Calculated properties

Mo4 S3 Se3 Te2 (space group P3m1, trigonal) (under biaxial strain of +2.4% in the (0001) plane) was studied in PET-OMat-S+D3(BJ) (machine-learned potential), where its E_strained − E_unstrained equals 14.90 meV atom⁻¹ and its average of the two in-plane principal stresses (tension taken as positive) equals 4.847 GPa.
ordered Sn0.5Ge0.5O (space group P4/nmm, tetragonal) (+4.5% (001) biaxial strain, out-of-plane dimension fixed) was studied in LDA, where its E_strained − E_unstrained equals 40.14 meV atom⁻¹ and its average of the two in-plane principal stresses (tension taken as positive) equals 8.559 GPa.
Bi1 Fe1 Te2 Zr2 (space group P-4m2, tetragonal) (under biaxial strain of -3% in the (001) plane) was studied in MACE-MPA-0 (machine-learned potential), where its E_strained − E_unstrained equals 18.96 meV atom⁻¹ and its average of the two in-plane principal stresses (tension taken as positive) equals -4.512 GPa.
wurtzite AlN (ε = +2% along [11-20], all other strain components zero) was studied in MEAM (force field), where its E_strained − E_unstrained equals 3.928 meV atom⁻¹ and its axial stress under uniaxial loading (tensile positive) equals 5.681 GPa.
Nb1 O2 (space group C2/m, monoclinic) (uniaxial strain ε = -4.5% along [001]) was studied in PBEsol, where its E_strained − E_unstrained equals 15.32 meV atom⁻¹ and its axial stress under uniaxial loading (tensile positive) equals -7.796 GPa.
Within SevenNet-0 (machine-learned potential), Ti2 Zr1 (space group P6/mmm, hexagonal) (+1.5% (0001) biaxial strain, out-of-plane dimension fixed) is found to have an E_strained − E_unstrained of 5.166 meV atom⁻¹ and an average of the two in-plane principal stresses (tension taken as positive) of 2.773 GPa.
Within MACE-MPA-0 (machine-learned potential), Fe3 Ni8 Pt1 (space group Pmmm, orthorhombic) (under biaxial strain of -1.5% in the (001) plane) is found to have an E_strained − E_unstrained of 5.190 meV atom⁻¹ and an average of the two in-plane principal stresses (tension taken as positive) of -4.946 GPa.
ZrHfO4 (space group I-4m2) (-1.5% biaxial strain in the (001) plane) was studied in PBEsol, where its E_strained − E_unstrained equals 5.526 meV atom⁻¹ and its average of the two in-plane principal stresses (tension taken as positive) equals -4.072 GPa.
Within EAM (force field), Ta1 W1 (space group Cmmm, orthorhombic) (uniaxial strain ε = +1% along [010]) is found to have an E_strained − E_unstrained of 1.508 meV atom⁻¹ and an axial stress under uniaxial loading (tensile positive) of 2.895 GPa.
Within PET-OMat-S (machine-learned potential), Ge4 Nb1 Ti3 (space group Pmmm, orthorhombic) (+3% [100]/[001] shear strain) is found to have an E_strained − E_unstrained of 6.468 meV atom⁻¹ and a shear stress σs of 4.222 GPa.
Bi1 Sb1 Te3 (space group R3m, rhombohedral) (uniaxial strain ε = +2.25% along [1-100]) was studied in PBEsol+D3(BJ), where its E_strained − E_unstrained equals 2.732 meV atom⁻¹ and its axial stress under uniaxial loading (tensile positive) equals 1.144 GPa.
Within CHGNet 0.3.0 (machine-learned potential), Fe3 Na3 Ni1 O8 (space group R-3m, rhombohedral) (under biaxial strain of +0.8% in the (0001) plane) is found to have an E_strained − E_unstrained of 0.580 meV atom⁻¹ and an average of the two in-plane principal stresses (tension taken as positive) of 1.121 GPa.
Within GFN1-xTB (tight binding), ordered W0.5Mo0.5S2 (space group P-3m1, trigonal) (under biaxial strain of +1.5% in the (0001) plane) is found to have an E_strained − E_unstrained of 5.056 meV atom⁻¹ and an average of the two in-plane principal stresses (tension taken as positive) of 3.042 GPa.
ordered Cd0.5Hg0.5Se (space group P-4m2, tetragonal) (under biaxial strain of -0.5% in the (001) plane) was studied in PBE, where its E_strained − E_unstrained equals 0.174 meV atom⁻¹ and its average of the two in-plane principal stresses (tension taken as positive) equals -0.177 GPa.
Co2 Si2 Zr1 (space group I4/mmm, tetragonal) (under biaxial strain of -2% in the (001) plane) was studied in SevenNet-l3i5 (machine-learned potential), where its E_strained − E_unstrained equals 8.514 meV atom⁻¹ and its average of the two in-plane principal stresses (tension taken as positive) equals -5.110 GPa.
Within PBE+D3, As1 Ca1 I1 Mg1 (space group Pmm2, orthorhombic) (under biaxial strain of +0.5% in the (001) plane) is found to have an E_strained − E_unstrained of 0.138 meV atom⁻¹ and an average of the two in-plane principal stresses (tension taken as positive) of 0.135 GPa.
Within PBE, corundum-type Ti2O3 (space group R-3c) (-0.5% uniaxial strain along [11-20]) is found to have an E_strained − E_unstrained of 0.237 meV atom⁻¹ and an axial stress under uniaxial loading (tensile positive) of -1.094 GPa.
ordered Ge0.5Si0.5O2 (space group Cc, monoclinic) (under biaxial strain of -1.6% in the (001) plane) was studied in PET-MAD-S 1.6 (machine-learned potential), where its E_strained − E_unstrained equals 1.694 meV atom⁻¹ and its average of the two in-plane principal stresses (tension taken as positive) equals -1.107 GPa.
Li1 O3 Ta1 (space group R-3c, rhombohedral) (ε = -2.25% along [1-100], all other strain components zero) was studied in PBEsol, where its E_strained − E_unstrained equals 5.118 meV atom⁻¹ and its axial stress under uniaxial loading (tensile positive) equals -6.995 GPa.
Within EAM (force field), Au7 Fe1 (space group I4/mmm, tetragonal) (uniaxial strain ε = -2% along [110]) is found to have an E_strained − E_unstrained of 1.264 meV atom⁻¹ and an axial stress under uniaxial loading (tensile positive) of -1.206 GPa.
Al1 Ga4 In1 P6 (space group R3, rhombohedral) (under biaxial strain of +2% in the (0001) plane) was studied in GFN1-xTB (tight binding), where its E_strained − E_unstrained equals 8.463 meV atom⁻¹ and its average of the two in-plane principal stresses (tension taken as positive) equals 2.870 GPa.
Within LDA, As1 Cu4 P3 Zn4 (space group P-43m, cubic) (under biaxial strain of -3% in the (001) plane) (remark: doubtful) is found to have an E_strained − E_unstrained of 8.333 meV atom⁻¹.
Within LDA, RbGaO2 (space group Fd-3m) (-2% biaxial strain in the (001) plane) is found to have an E_strained − E_unstrained of 1.666 meV atom⁻¹ and an average of the two in-plane principal stresses (tension taken as positive) of -0.750 GPa.
Co1 Ni3 Si8 (space group P4/mmm, tetragonal) (+1.12% [110]/[001] shear strain) was studied in PET-OMat-S (machine-learned potential), where its E_strained − E_unstrained equals 0.365 meV atom⁻¹ and its shear stress σs equals 0.674 GPa.
Within PET-MAD-S 1.6+D3(BJ) (machine-learned potential), ordered MoS1.5Te0.5 (space group Imm2, orthorhombic) (uniaxial strain ε = +0.8% along [100]) is found to have an E_strained − E_unstrained of 0.665 meV atom⁻¹ and an axial stress under uniaxial loading (tensile positive) of 1.325 GPa.
ordered In0.5Ga0.5Se (space group I222, orthorhombic) (+3.6% (001) biaxial strain, out-of-plane dimension fixed) was studied in r2SCAN, where its E_strained − E_unstrained equals 14.60 meV atom⁻¹ and its average of the two in-plane principal stresses (tension taken as positive) equals 2.386 GPa.
O3 Pd1 Sr2 (space group Immm, orthorhombic) (under biaxial strain of +0.75% in the (100) plane) was studied in MACE-MPA-0 (machine-learned potential), where its E_strained − E_unstrained equals 1.345 meV atom⁻¹ and its average of the two in-plane principal stresses (tension taken as positive) equals 1.816 GPa.
As2 Ga2 In1 Sb1 (space group Imm2, orthorhombic) (under biaxial strain of +2% in the (001) plane) was studied in r2SCAN, where its E_strained − E_unstrained equals 5.967 meV atom⁻¹ and its average of the two in-plane principal stresses (tension taken as positive) equals 1.756 GPa.
Within rigid-ion Morse (force field), cubic BaZrO3 (space group Pm-3m) (+2.4% uniaxial strain along [111], other dimensions held) is found to have an E_strained − E_unstrained of 7.438 meV atom⁻¹ and an axial stress under uniaxial loading (tensile positive) of 6.593 GPa.
Within optB88-vdW, Hf1 S8 Ti2 Zr1 (space group P3m1, trigonal) (under biaxial strain of +4.5% in the (0001) plane) is found to have an E_strained − E_unstrained of 39.89 meV atom⁻¹ and an average of the two in-plane principal stresses (tension taken as positive) of 6.296 GPa.
Within SevenNet-0 (machine-learned potential), SnS (space group Pnma) (-0.8% biaxial strain in the (010) plane) is found to have an E_strained − E_unstrained of 0.356 meV atom⁻¹ and an average of the two in-plane principal stresses (tension taken as positive) of -0.259 GPa.
β-GaN (+2.4% (110) biaxial strain, out-of-plane dimension fixed) was studied in PW91, where its E_strained − E_unstrained equals 18.26 meV atom⁻¹ and its average of the two in-plane principal stresses (tension taken as positive) equals 9.640 GPa.